Computed values

Within GGA-PBEsol, TiCoPtAl (P4_222) is found to have a frequency of the lowest Γ-point optical mode (negative values denote imaginary frequencies) of -39.42 cm^-1. Within r²SCAN, nickeline (NiAs) (P63/mmc) is found to have a frequency of the lowest Γ-point optical mode (negative values denote imaginary frequencies) of 118.3 cm^-1.